Computed values

Ca$_{3}$MgS$_{3}$O [Amm2] by MACE-MPA-0 (machine-learned potential) => shear modulus (VRH average) 32.65 GPa, VRH-averaged elastic modulus E 81.09 GPa, highest zone-center phonon frequency of the computed cell 387.0 1/cm, Voigt-Reuss-Hill Poisson ratio ν$_{VRH}$ 0.242, polycrystalline P-wave velocity 6.177 km s⁻¹, transverse elastic wave velocity in the polycrystal 3.605 km s⁻¹
TiSiGe [Pm] by PET-OMat-S (machine-learned potential) => shear modulus (VRH average) 71.55 GPa, VRH-averaged elastic modulus E 176.8 GPa, enthalpy of mixing ΔH$_{mix}$ from the Cmcm end members TiSi$_{2}$ and TiGe$_{2}$ 27.56 meV/atom, Voigt-Reuss-Hill Poisson ratio ν$_{VRH}$ 0.236, polycrystalline P-wave velocity 6.218 km s⁻¹, transverse elastic wave velocity in the polycrystal 3.656 km s⁻¹
ordered HfSn$_{0.5}$Ge$_{0.5}$O$_{4}$ [I-4m2] by MACE-MPA-0+D3(BJ) (machine-learned potential) => shear modulus (VRH average) 57.46 GPa, VRH-averaged elastic modulus E 157.3 GPa, highest zone-center phonon frequency of the computed cell 863.5 1/cm, enthalpy of mixing ΔH$_{mix}$ from the I41/amd end members HfGeO$_{4}$ and HfSnO$_{4}$ 9.678 meV/atom, Voigt-Reuss-Hill Poisson ratio ν$_{VRH}$ 0.369, polycrystalline P-wave velocity 6.082 km s⁻¹
FeSi$_{2}$ [P4$_{2}$/mnm] by PET-OMat-S (machine-learned potential) => shear modulus (VRH average) 57.87 GPa, VRH-averaged elastic modulus E 151.7 GPa, elastic stiffness c11 188.4 GPa, elastic stiffness c12 168.2 GPa, elastic stiffness c13 63.17 GPa, elastic stiffness c33 238.5 GPa [experiment: FeSi2 (Cmce): Young's modulus = 205 GPa]
In$_{2}$Te$_{5}$ [C2/m] by rVV10 => shear modulus (VRH average) 11.75 GPa, VRH-averaged elastic modulus E 29.89 GPa, Voigt-Reuss-Hill Poisson ratio ν$_{VRH}$ 0.272
NpS [Fm-3m] by SevenNet-l3i5 (machine-learned potential) => shear modulus (VRH average) 34.15 GPa, VRH-averaged elastic modulus E 90.80 GPa, elastic stiffness c11 179.8 GPa, elastic stiffness c12 43.17 GPa, elastic stiffness c44 20.63 GPa, Voigt-Reuss-Hill Poisson ratio ν$_{VRH}$ 0.329
ordered PbS$_{0.2}$Te$_{0.8}$ [C2/m] by DFT (PBEsol) => shear modulus (VRH average) 27.17 GPa, VRH-averaged elastic modulus E 68.33 GPa, Voigt-Reuss-Hill Poisson ratio ν$_{VRH}$ 0.257, polycrystalline P-wave velocity 3.171 km s⁻¹, transverse elastic wave velocity in the polycrystal 1.813 km s⁻¹
AuAg$_{4}$ [I4/m] by PET-MAD-S 1.6 (machine-learned potential) => shear modulus (VRH average) 27.68 GPa, VRH-averaged elastic modulus E 75.50 GPa, elastic stiffness c11 121.5 GPa, elastic stiffness c12 73.94 GPa, elastic stiffness c13 81.07 GPa, elastic stiffness c33 115.7 GPa
MgHg2ZnSe4 [I-42m] by DFT (PBEsol) => shear modulus (VRH average) 16.72 GPa, VRH-averaged elastic modulus E 45.41 GPa, elastic stiffness c11 67.63 GPa, elastic stiffness c12 47.47 GPa, elastic stiffness c13 46.65 GPa, elastic stiffness c33 63.50 GPa
Ba2Sr4N3H3 [C2/m] by DFT (PBEsol) => shear modulus (VRH average) 24.08 GPa, VRH-averaged elastic modulus E 59.89 GPa, highest zone-center phonon frequency of the computed cell 765.3 1/cm, enthalpy of mixing ΔH$_{mix}$ from the P-3m1 end members Ba$_{2}$NH and Sr$_{2}$NH 2.556 meV/atom, Voigt-Reuss-Hill Poisson ratio ν$_{VRH}$ 0.243, polycrystalline P-wave velocity 3.898 km s⁻¹
SiGe$_{2}$ [C222$_{1}$] by PET-OMAD-S (machine-learned potential) => shear modulus (VRH average) 39.76 GPa, VRH-averaged elastic modulus E 97.72 GPa, Voigt-Reuss-Hill Poisson ratio ν$_{VRH}$ 0.229, empirically predicted hardness H$_{V}$ 6.003 GPa, polycrystalline P-wave velocity 4.758 km s⁻¹, transverse elastic wave velocity in the polycrystal 2.821 km s⁻¹
Au$_{5}$Cu$_{6}$Zn [Immm] by PET-OMAD-S (machine-learned potential) => shear modulus (VRH average) 36.94 GPa, VRH-averaged elastic modulus E 102.4 GPa, Voigt-Reuss-Hill Poisson ratio ν$_{VRH}$ 0.386, polycrystalline P-wave velocity 3.738 km s⁻¹, transverse elastic wave velocity in the polycrystal 1.612 km s⁻¹, Debye temperature Θ$_{D}$ from the average sound velocity 225.3 K
Ag$_{4}$Al$_{3}$ [R3] by PET-MAD-S 1.6 (machine-learned potential) => shear modulus (VRH average) 22.49 GPa, VRH-averaged elastic modulus E 62.25 GPa, elastic stiffness c11 116.4 GPa, elastic stiffness c12 71.25 GPa, elastic stiffness c13 76.74 GPa, elastic stiffness c33 122.7 GPa
Al$_{2}$TeSe$_{4}$ [I4/m] by HSE06 hybrid DFT => shear modulus (VRH average) 19.46 GPa, VRH-averaged elastic modulus E 42.81 GPa, elastic stiffness c11 43.85 GPa, elastic stiffness c12 -12.48 GPa, elastic stiffness c13 9.66 GPa, elastic stiffness c33 82.65 GPa
Pd$_{2}$AgZn$_{6}$ [P-62m] by SevenNet-0 (machine-learned potential) => shear modulus (VRH average) 7.49 GPa, VRH-averaged elastic modulus E 21.86 GPa, elastic stiffness c11 111.8 GPa, elastic stiffness c12 103.3 GPa, elastic stiffness c13 69.41 GPa, elastic stiffness c33 115.8 GPa
Ta3Se12I [P4/mnc] by r2SCAN meta-GGA => shear modulus (VRH average) 6.83 GPa, VRH-averaged elastic modulus E 18.33 GPa, elastic stiffness c11 23.60 GPa, elastic stiffness c12 11.57 GPa, elastic stiffness c13 5.42 GPa, elastic stiffness c33 108.7 GPa